ZrNiPt7 (Fmm2) was studied in r2SCAN, where its density of electronic states g(E) within roughly 0.4 eV on either side of the Fermi level equals 0.737 states/eV per atom, its spin polarization near the Fermi level equals -24.66 %, its largest atomic spin magnetic moment equals 0.879 μB and its formation energy referenced to the I4/mmm phases of ZrPt8 and ZrNi8 equals -35.61 meV/atom.

Cu4Mg2SiGeSe3S5 (Cm) was studied in LDA, where its m_h* (harmonic average over directions) equals 0.456 m_0.